Calculated properties

We ran r²SCAN on the (110) surface of GdPt4In (F-43m) (ending in half a plane of Pt over GdPt2In) and found that its isotropic surface stress f (tensile positive) is 2.2 N/m.
When interstitial O in Zn2Te3O8 (C2/c) is calculated with r²SCAN with HSE06 band edges (remark: further charges may be stable), the (0/-2) charge transition level above the VBM is 2.61 eV and the (0/-2) charge transition level below the CBM is 2.14 eV.
We ran DD-RSH-CAM on a Sn-for-In substitution (Sn_In) in CuAu-ordered copper indium disulfide and found that its (+1/0) charge transition level above the VBM is 1.67 eV and its (+1/0) charge transition level below the CBM is 0.01 eV.
We ran r²SCAN on the (10-10) facet of CaZn2F6 (P-31m, no. 162) (outermost layer 2 F, subsurface Zn) and found that its E_CBM − ESS (lowest unoccupied surface state) is 0.16 eV and its isotropic surface stress f (tensile positive) is 0.6 N/m.